Simulation summary

SiO2 on (11-20) 4H-SiC, C atom (bonded to 1 H at 1.09 Å and 3 Si at 1.85 to 1.88 Å; bonded to the added H; 2.2 Å into the 4H-SiC from the interface) at a Si vacancy with added 2 H (charge -1; spin moment 1 μB; 2.1 Å into the 4H-SiC from the interface) in a stack by HSE06 (remark: one small model of the interface) -> C IAO charge (ground state) -1.01 e